Crystal  Symmetry  Case  Functional  Remark  Result
TiCrP  P-62m  -  rSCAN  -  near-Fermi-level density of states (DOS, window half-width ≈ 0.2 eV) 0.495 states/eV per atom
SnFe2TbO6  No. 38  -  DFT-r2SCAN  4f levels left out  theoretical lowest unoccupied minus highest occupied band energy on the Brillouin-zone sampling grid (can exceed the band gap, 0 if smaller than 0.1 eV) 0.00 eV
TaSiC2  P3m1  +1% biaxial strain in the (0001) plane  DFT-PBE  -  cell parameter a 3.254 angstrom; cell parameter along the c axis 16.48 angstrom; mass per unit volume 7.687 g cm⁻³; avg. NN distance rNN 1.973 angstrom; d_min(Ta–first shell) 2.050 angstrom; longest Ta bond length in the first coordination shell 2.165 angstrom
B2 ErZn  Pm-3m  -  CHGNet 0.3.0 (machine-learned potential)  without LO-TO splitting  top zone-centre optical mode 94 cm^-1